DFT results

NbVMoSi (Ama2) was studied in PBEsol+DMFT, where its theoretical band gap equals 0.00 eV.
Within PBEsol, LaMnIn5 (P4/mmm) is found to have a theoretical band gap of 0.00 eV.
A (100)-cut slab of NbIr2Cu (about 8 Å thick ({110} on the underlying tetragonal axes), with Pd for the outermost Cu) was studied in HSEsol+SOC, where its theoretical band gap equals 0.00 eV.
The (001) surface of NbVB (I4/mmm) (19.5 Å film) was studied in r2SCAN+D3(BJ), where its theoretical band gap equals 0.00 eV.
Within HSEsol+SOC, the (100) surface of Ga2BAs2Sb (Imm2) (5.8 Å film) is found to have a theoretical band gap of 0.68 eV.
The (110) surface of In2GeS (I-42d) (6.3 Å film) was studied in PBEsol, where its theoretical band gap equals 0.37 eV.
The (010) surface of BaCa3Ge2 (Pmc2_1) (9.0 Å film) was studied in HSE06, where its theoretical band gap equals 0.46 eV.
The (001) surface of IrPTe (Pbca) (18.3 Å film) was studied in HSE06, where its theoretical band gap equals 1.14 eV.
Within HISS, the (111) surface of In3Sn (Pm-3m) (10.8 Å film) is found to have a theoretical band gap of 0.00 eV. Experimentally, bulk In3Sn (I4/mmm) has a band gap of 0 eV (a metal, no gap).
Sn4GeTe5 (I4) was studied in LDA, where its theoretical band gap equals 0.55 eV.
A 2D sheet of HfZr3S8 (P2/m) (1 layer) was studied in HSE03, where its theoretical band gap equals 1.84 eV.
Within SCAN+rVV10, BaTeS (P2_1/m) is found to have a theoretical band gap of 0.35 eV.
The (10-11) surface of HfFe6Sn6 (P6/mmm) (12.2 Å film) was studied in mBEEF (remark: not the ground state), where its theoretical band gap equals 0.00 eV.
V5CrPd2 (P-4m2) was studied in r2SCAN (remark: doubtful), where its theoretical band gap equals 0.00 eV.
Within HSE06, the (11-20) surface of BaInTeO6 (P312) (8.2 Å film) is found to have a theoretical band gap of 0.00 eV.
A 2D sheet of TiPtSe4 (C2/m) (2 layers) was studied in HSE06+D3, where its theoretical band gap equals 1.06 eV.
The (101) surface of Ta4W5 (I4/mmm) (12.1 Å film) was studied in PBEsol, where its theoretical band gap equals 0.00 eV.
Within HISS, Co3NiPt4 (P1) is found to have a theoretical band gap of 0.00 eV.
Within PBEsol, the (110) surface of Ru2RhAl3 (P4/mmm) (4.2 Å film) is found to have a theoretical band gap of 0.00 eV.
Within PBEsol, Mg2Pt4Al3Ga (Pmm2) is found to have a theoretical band gap of 0.00 eV.
Within HISS, the (010) surface of zinc tungstate (P2_1/c) (11.7 Å film) (remark: doubtful: the cells may differ in a second way, such as a distortion that only some of them made, so their differences needn't come from the stated change) is found to have a theoretical band gap of 4.64 eV.
The (010) surface of Cd2HgZn2S5 (Cm) (4.0 Å film) was studied in HSE06, where its theoretical band gap equals 3.04 eV.
The (001) surface of Pd8Zn2As (Immm) (6.6 Å film) was studied in HSE06, where its theoretical band gap equals 0.00 eV.
The (11-20) surface of Ru2Ir2CuAl3 (R-3m) (4.2 Å film) was studied in r2SCAN, where its theoretical band gap equals 0.00 eV.